An ordered monolayer of the thiol C12H23F3S (R-SH → RS* + ½ H2, R = 12,12,12-trifluorododecyl) on bare Ag(111) was studied in optB88-vdW on rev-vdW-DF2 geometries (remark: not checked against measurements; without the metal adatoms that real thiolates bind; a small difference, which magnifies errors), where its reaction energy per additional molecule as coverage goes from 3.47 to 3.97 nm⁻² (negative if favourable) equals -1.9 eV and its reaction energy per additional molecule as coverage goes from 3.97 to 4.63 nm⁻² (negative if favourable) equals -2.3 eV.
An ordered monolayer of the phosphonic acid C6H6F9O3P (R-PO(OH)2 → RPO3H* + ½ H2, R = 1H,1H,2H,2H-perfluorohexyl) on bare TiN(100) was studied in rev-vdW-DF2 (remark: not checked against measurements; a small difference, which magnifies errors), where its reaction energy per additional molecule as coverage goes from 2.80 to 3.20 nm⁻² (negative if favourable) equals -5.6 eV and its reaction energy per additional molecule as coverage goes from 3.20 to 3.74 nm⁻² (negative if favourable) equals -4.0 eV.
Within r²SCAN+rVV10 on rev-vdW-DF2 geometries, an ordered monolayer of the amine C8H19N (R-NH2 → RNH2*, R = octyl) on clean Nb(110) (remark: not checked against measurements; a small difference, which magnifies errors) is found to have a reaction energy per additional molecule as coverage goes from 3.72 to 4.34 nm⁻² (negative if favourable) of -1.1 eV and a reaction energy per additional molecule as coverage goes from 4.34 to 5.21 nm⁻² (negative if favourable) of -1.2 eV.
An ordered monolayer of the sulfonic acid C4H10O3S (R-SO3H → RSO3* + ½ H2, R = butyl) on clean Pt(111) was studied in BEEF-vdW on rev-vdW-DF2 geometries (remark: not checked against measurements; a small difference, which magnifies errors; at one density or more, includes a rearrangement of the surface), where its reaction energy per additional molecule as coverage goes from 3.75 to 4.28 nm⁻² (negative if favourable) equals -0.4 eV and its reaction energy per additional molecule as coverage goes from 4.28 to 5.00 nm⁻² (negative if favourable) equals 0.4 eV.
An ordered monolayer of the amine C4H11N (R-NH2 → RNH2*, R = butyl) on alpha-phase Al₂O₃ with a clean exposed (11̄02) plane was studied in r²SCAN+rVV10 on rev-vdW-DF2 geometries (remark: not checked against measurements; a small difference, which magnifies errors), where its reaction energy per additional molecule as coverage goes from 2.74 to 4.11 nm⁻² (negative if favourable) equals -1.9 eV.
An ordered monolayer of the sulfonic acid C6H6O3S (R-SO3H → RSO3* + ½ H2, R = phenyl) on clean Ni(111) was studied in r²SCAN+rVV10 on rev-vdW-DF2 geometries (remark: not checked against measurements; a small difference, which magnifies errors), where its reaction energy per additional molecule as coverage goes from 3.21 to 3.85 nm⁻² (negative if favourable) equals -2.0 eV and its reaction energy per additional molecule as coverage goes from 3.85 to 4.81 nm⁻² (negative if favourable) equals -2.2 eV.
An ordered monolayer of the phosphonic acid C18H39O3P (R-PO(OH)2 → RPO3H* + ½ H2, R = octadecyl) on clean Rh(111) was studied in optB88-vdW on rev-vdW-DF2 geometries (remark: not checked against measurements; a small difference, which magnifies errors), where its reaction energy per additional molecule as coverage goes from 3.22 to 4.02 nm⁻² (negative if favourable) equals -4.4 eV and its reaction energy per additional molecule as coverage goes from 4.02 to 4.60 nm⁻² (negative if favourable) equals -3.8 eV.
An ordered monolayer of the carboxylic acid C13H23F3O2 (R-COOH → RCOO* + H*, R = 12,12,12-trifluorododecyl, H* on a surface anion) on bare anatase TiO2(101) was studied in optB88-vdW on rev-vdW-DF2 geometries (remark: not checked against measurements; a small difference, which magnifies errors), where its reaction energy per additional molecule as coverage goes from 2.58 to 3.45 nm⁻² (negative if favourable) equals -2.8 eV.
An ordered monolayer of the carboxylic acid C7HF5O2 (R-COOH → RCOO* + H*, R = pentafluorophenyl, H* on a surface anion) on bare monoclinic ZrO2(-111) was studied in rev-vdW-DF2 (remark: not checked against measurements; a small difference, which magnifies errors), where its reaction energy per additional molecule as coverage goes from 2.25 to 3.38 nm⁻² (negative if favourable) equals -2.6 eV.
Within optB88-vdW on rev-vdW-DF2 geometries, an ordered monolayer of the carboxylic acid C7H5F9O2 (R-COOH → RCOO* + ½ H2, R = 1H,1H,2H,2H-perfluorohexyl) on bare Al(111) (remark: not checked against measurements; a thicker slab binds a little more weakly; a small difference, which magnifies errors) is found to have a reaction energy per additional molecule as coverage goes from 2.42 to 2.90 nm⁻² (negative if favourable) of -2.9 eV and a reaction energy per additional molecule as coverage goes from 2.90 to 3.63 nm⁻² (negative if favourable) of -2.9 eV.
Within BEEF-vdW on rev-vdW-DF2 geometries, an ordered monolayer of the carboxylic acid C8H8O2 (R-COOH → RCOO* + ½ H2, R = benzyl) on bare (110)-oriented RuAl surface (remark: not checked against measurements; r2SCAN+rVV10's magnetism here may be an artefact; a small difference, which magnifies errors; at one density or more, a ring has leant over, and binds through its carbons) is found to have a reaction energy per additional molecule as coverage goes from 3.19 to 3.99 nm⁻² (negative if favourable) of -2.1 eV.
Within r²SCAN+rVV10 on rev-vdW-DF2 geometries, an ordered monolayer of the carboxylic acid C12H25NO2 (R-COOH → RCOO* + H*, R = 11-aminoundecyl, H* on a surface anion) on bare (111)-oriented Cu₂O surface (remark: not checked against measurements; a non-stoichiometric surface may be more stable; a small difference, which magnifies errors; at one density or more, not every molecule is bonded to the surface; at one density or more, protons moved, so the layer isn't quite the equation's product; at one density or more, includes a rearrangement of the surface) is found to have a reaction energy per additional molecule as coverage goes from 3.23 to 4.84 nm⁻² (negative if favourable) of -2.1 eV.
An ordered monolayer of the phosphonic acid C11H25O4P (R-PO(OH)2 → RPO3H* + ½ H2, R = 11-hydroxyundecyl) on clean Au(111) was studied in optB88-vdW on rev-vdW-DF2 geometries (remark: not checked against measurements; without the herringbone reconstruction; a small difference, which magnifies errors), where its reaction energy per additional molecule as coverage goes from 3.43 to 3.92 nm⁻² (negative if favourable) equals -1.8 eV and its reaction energy per additional molecule as coverage goes from 3.92 to 4.58 nm⁻² (negative if favourable) equals -2.6 eV.
Within rev-vdW-DF2, an ordered monolayer of the thiol C11H25NS (R-SH → RS* + ½ H2, R = 11-aminoundecyl) on clean Ir(111) (remark: not checked against measurements; a thicker slab probably binds a little more strongly; a small difference, which magnifies errors) is found to have a reaction energy per additional molecule as coverage goes from 3.93 to 4.49 nm⁻² (negative if favourable) of -2.5 eV and a reaction energy per additional molecule as coverage goes from 4.49 to 5.24 nm⁻² (negative if favourable) of -1.4 eV.
Within rev-vdW-DF2, an ordered monolayer of the carboxylic acid C11H5F17O2 (R-COOH → RCOO* + ½ H2, R = 1H,1H,2H,2H-perfluorodecyl) on bare θ-TaN(0001), ending in Ta (remark: not checked against measurements; the uncoated surface has a lower, rebuilt form; a small difference, which magnifies errors; at one density or more, a carboxylate has bent over, and binds through its carbon too) is found to have a reaction energy per additional molecule as coverage goes from 2.69 to 3.36 nm⁻² (negative if favourable) of -4.4 eV and a reaction energy per additional molecule as coverage goes from 3.36 to 3.84 nm⁻² (negative if favourable) of -1.1 eV.
An ordered monolayer of the phosphonic acid C7H9O3P (R-PO(OH)2 → RPO3H* + ½ H2, R = benzyl) on bare NiAl(110) was studied in optB88-vdW on rev-vdW-DF2 geometries (remark: not checked against measurements; a small difference, which magnifies errors), where its reaction energy per additional molecule as coverage goes from 3.46 to 4.33 nm⁻² (negative if favourable) equals -2.8 eV.
Within rev-vdW-DF2, an ordered monolayer of the phosphonic acid C6H6F9O3P (R-PO(OH)2 → RPO3H* + H*, R = 1H,1H,2H,2H-perfluorohexyl, H* on a surface anion) on bare (101̄0)-oriented AlN surface (remark: not checked against measurements; a small difference, which magnifies errors; at one density or more, protons moved, so the layer isn't quite the equation's product) is found to have a reaction energy per additional molecule as coverage goes from 2.16 to 2.59 nm⁻² (negative if favourable) of -6.0 eV and a reaction energy per additional molecule as coverage goes from 2.59 to 3.24 nm⁻² (negative if favourable) of -7.6 eV.
Within BEEF-vdW on rev-vdW-DF2 geometries, an ordered monolayer of the thiol C10H5F17S (R-SH → RS* + ½ H2, R = 1H,1H,2H,2H-perfluorodecyl) on bare CoSi2(111), ending in a Si-Co-Si trilayer (remark: not checked against measurements; a small difference, which magnifies errors) is found to have a reaction energy per additional molecule as coverage goes from 2.34 to 2.73 nm⁻² (negative if favourable) of -2.2 eV and a reaction energy per additional molecule as coverage goes from 2.73 to 3.28 nm⁻² (negative if favourable) of -1.2 eV.
Within optB88-vdW on rev-vdW-DF2 geometries, an ordered monolayer of the carboxylic acid C19H38O2 (R-COOH → RCOO* + H*, R = octadecyl, H* on a surface anion) on bare tetragonal SrTiO3(001), TiO2-ended (remark: not checked against measurements; a small difference, which magnifies errors) is found to have a reaction energy per additional molecule as coverage goes from 3.30 to 4.95 nm⁻² (negative if favourable) of -3.1 eV.
Within r²SCAN+rVV10 on rev-vdW-DF2 geometries, an ordered monolayer of the alkyne C12H5F17 (R-C≡CH → RCC* + ½ H2, R = 1H,1H,2H,2H-perfluorodecyl) on bare Ta(110) (remark: not checked against measurements; a small difference, which magnifies errors) is found to have a reaction energy per additional molecule as coverage goes from 2.61 to 3.26 nm⁻² (negative if favourable) of -5.4 eV and a reaction energy per additional molecule as coverage goes from 3.26 to 3.72 nm⁻² (negative if favourable) of -5.0 eV.
Within optB88-vdW on rev-vdW-DF2 geometries, an ordered monolayer of the carboxylic acid C19H38O2 (R-COOH → RCOO* + ½ H2, R = octadecyl) on clean Re(0001) (remark: not checked against measurements; a small difference, which magnifies errors) is found to have a reaction energy per additional molecule as coverage goes from 3.81 to 4.36 nm⁻² (negative if favourable) of -3.7 eV and a reaction energy per additional molecule as coverage goes from 4.36 to 5.08 nm⁻² (negative if favourable) of -3.1 eV.
An ordered monolayer of the carboxylic acid C7HF5O2 (R-COOH → RCOO* + H*, R = pentafluorophenyl, H* on a surface anion) on unpassivated (110) face of rutile-structured SnO₂ was studied in rev-vdW-DF2 (remark: not checked against measurements; sensitive to the slab's thickness; a small difference, which magnifies errors), where its reaction energy per additional molecule as coverage goes from 1.86 to 2.33 nm⁻² (negative if favourable) equals -2.5 eV and its reaction energy per additional molecule as coverage goes from 2.33 to 3.11 nm⁻² (negative if favourable) equals -2.4 eV.
Within BEEF-vdW on rev-vdW-DF2 geometries, an ordered monolayer of the alcohol C18H38O (R-OH → RO* + H*, R = octadecyl, H* on a surface anion) on bare GaN(10-10) (remark: not checked against measurements; a small difference, which magnifies errors) is found to have a reaction energy per additional molecule as coverage goes from 2.43 to 3.04 nm⁻² (negative if favourable) of -3.5 eV and a reaction energy per additional molecule as coverage goes from 3.04 to 4.06 nm⁻² (negative if favourable) of -3.7 eV.
An ordered monolayer of the carboxylic acid C7H5F9O2 (R-COOH → RCOO* + H*, R = 1H,1H,2H,2H-perfluorohexyl, H* on a surface anion) on clean wz-ZnO(101̄0) surface was studied in BEEF-vdW on rev-vdW-DF2 geometries (remark: not checked against measurements; a small difference, which magnifies errors), where its reaction energy per additional molecule as coverage goes from 1.99 to 2.39 nm⁻² (negative if favourable) equals -2.2 eV and its reaction energy per additional molecule as coverage goes from 2.39 to 2.98 nm⁻² (negative if favourable) equals -3.1 eV.
An ordered monolayer of the phosphonic acid C10H6F17O3P (R-PO(OH)2 → RPO3* + H2, R = 1H,1H,2H,2H-perfluorodecyl) on clean Co(0001) was studied in BEEF-vdW on rev-vdW-DF2 geometries (remark: not checked against measurements; a small difference, which magnifies errors), where its reaction energy per additional molecule as coverage goes from 2.72 to 3.17 nm⁻² (negative if favourable) equals -1.1 eV and its reaction energy per additional molecule as coverage goes from 3.17 to 3.81 nm⁻² (negative if favourable) equals -2.0 eV.
Within BEEF-vdW on rev-vdW-DF2 geometries, an ordered monolayer of the amine C10H6F17N (R-NH2 → RNH2*, R = 1H,1H,2H,2H-perfluorodecyl) on clean Ti(0001) (remark: not checked against measurements; r2SCAN+rVV10's magnetism here may be an artefact; a small difference, which magnifies errors; at one density or more, without spin, though the layer may be magnetic) is found to have a reaction energy per additional molecule as coverage goes from 2.25 to 2.69 nm⁻² (negative if favourable) of -1.8 eV and a reaction energy per additional molecule as coverage goes from 2.69 to 3.37 nm⁻² (negative if favourable) of -2.2 eV.
Within optB88-vdW on rev-vdW-DF2 geometries, an ordered monolayer of the amine C4H11N (R-NH2 → RNH2*, R = butyl) on bare (100)-oriented TiC surface (remark: not checked against measurements; a small difference, which magnifies errors) is found to have a reaction energy per additional molecule as coverage goes from 3.57 to 4.29 nm⁻² (negative if favourable) of -1.0 eV and a reaction energy per additional molecule as coverage goes from 4.29 to 5.36 nm⁻² (negative if favourable) of -1.1 eV.